We ran DLPNO-CCSD(T)/CBS//B3LYP-D4 plus ωB97M-V/SMD solvation on the aqueous cleavage of the Si-Si bond of SiH(SiH3)2-SiH3 (a cluster model of silicon) by HF (3 further explicit waters, etchant at 1 mol/L, direct path with no adduct) (remark: this method missed its lab check) and found that its Gibbs energy change ΔG for forming the prereaction complex from the separated reactants at 25 °C is 34.5 kJ mol⁻¹, its free-energy barrier from the separated reactants for Si–F bond formation and Si–Si bond cleavage with 3 hydrogen transfers at 25 °C is 135.5 kJ mol⁻¹ and its ΔG of the product complex vs. separated reactants (25 °C) is -30.1 kJ mol⁻¹.
We ran r2SCAN on an O atom (bonded to 4 In; 3.39 Å from the defect) at an O vacancy (charge 0; the missing O was bonded to 3 In and 1 Zn; nearest metals In at 1.7 Å, In at 2.1 Å, Zn at 2.4 Å, In at 2.7 Å and Zn at 3.1 Å) in a-InGaZnO (In:Ga:Zn = 4:2:3) (remark: such values missed their lab check; a learned potential made the glass; it may ionize in a larger cell) and found that its ¹⁷O quadrupolar coupling constant C_Q is 2.71 MHz and its asymmetry parameter of the nuclear quadrupole interaction is 0.79.
We ran transition-state theory on r2SCAN+rVV10 on HfI4 adsorbed on a full inhibitor layer of pyridine (bound by pyridine → C5H4N* + ½ H2; 4.7 per nm²) on bare Cu(111) (1.48 nm² cell, gas at 10 Pa) (remark: not checked against measurements; with estimated vibrations) and found that its log10(θ) at adsorption-desorption equilibrium for the intact molecule, 250 °C, reactions ignored is -9.1.
We ran ωB97M-V//ωB97X-D3(BJ) on the gas-phase dissociation CCl2I2⁻ → CClI2⁻ + Cl (remark: not checked against measurements) and found that its fragmentation energy at 0 K is 2.40 eV.
When the reactant complex of the gas-phase protolysis Al(N(CH3)2)3 + HCOOH → Al(N(CH3)2)2(HCOO) + HN(CH3)2 (S = 0) is calculated with ωB97X-D3(BJ), the entropy change from the isolated reactants at 298 K and 1 bar is -138.1 J/(mol K) and the total Hirshfeld charge of the reactant 1 fragment is -0.20 e.
We ran PBEsol on HSE06 geometries on an O-site vacancy (VO) in theta-alumina in #12 (charge +1, spin 1/2, on the O site with 3 Al at a mean 1.83 Å, about Cs symmetry, nucleus: O with 4 Al at 1.77 to 1.99 Å, 1.77 Å from the atom with the most spin) (remark: this charge is never the stable one) and found that its isotropic hyperfine parameter a for ¹⁷O is -14.6 MHz, its anisotropic part b of the ¹⁷O hyperfine interaction (A∥ = a_iso + 2b) is -2.96 MHz, its ¹⁷O NQCC is -1.11 MHz and its local spin population from Voronoi analysis is 0.018 electrons.
We ran HSE06 ΔSCF on r2SCAN+rVV10 geometries on a surface O atom (bonded to H and Si, and to Zr of the adsorbate; level with the adsorbate-free surface's top heavy atom) beside the adsorbed product of the step O-ZrCl3* + H2O → O-ZrCl2(OH)* + HCl (earlier: ZrCl4 binds at O-H and loses Cl as HCl) on α-cristobalite SiO2(101) with 4.9 Q³ silanols/nm² (at a coverage of 0.61/nm²) (remark: its lab check passed, but had no case like this; the product may have lower forms) and found that its O 1s core-level binding energy (CLBE, from the surface's pre-adsorption vacuum level, aligned to one measured peak) is 539.19 eV and its O 1s CLS relative to the substrate component is 1.23 eV.
When the CH(O)CH2CH2CHCHCH ring adsorbed on Mo(110) is calculated with rev-vdW-DF2 (remark: this method missed its lab check), the reaction energy to form it from the gases H2O, CH4 and H2 is 3.37 eV.
When OH-covered Al/Sc-terminated Al3Sc(111) (lateral cell area: 1.16 nm²) is calculated with rev-vdW-DF2 (remark: not checked against measurements), the adlayer formation energy per adsorbate at 0.9/nm², with gaseous H2O and H2 as reference states is -1.51 eV, the adlayer formation energy per adsorbate at 3.4/nm², with gaseous H2O and H2 as reference states is -1.46 eV, the adlayer formation energy per adsorbate at 6.9/nm², with gaseous H2O and H2 as reference states is -1.43 eV, the adlayer formation energy per adsorbate at 10.3/nm², with gaseous H2O and H2 as reference states is -1.40 eV and the adlayer formation energy per adsorbate at 13.8/nm², with gaseous H2O and H2 as reference states is -1.34 eV.
We ran PBE0-D3(BJ)//ωB97X-D3(BJ) on the removal of SiCl3 from gaseous (SiCl3)2O to leave SiCl3O (parent molecule: hexachlorodisiloxane) (remark: not checked against measurements) and found that its bond cleavage energy at 0 K is 5.64 eV.
When H in an interstitial position (H_i) in cubic scandium oxide in #206 (charge +1, C1 symmetry, local vibrational mode: the 2nd highest of 3, a bend or wag of H across its bond to O) is calculated with PBEsol at r2SCAN's lattice, the harmonic wavenumber is 1121 cm^-1.
We ran dielectric-dependent range-separated hybrid r2SCAN on Mo on an outer site of N in free-standing monolayer MoSi2N4 (remark: such values missed their lab check) and found that its (-/0) charge transition level above the VBM is 2.56 eV, its (-/0) charge transition level below the CBM is 0.28 eV and its ε(0/-1) − E_vac is -3.46 eV.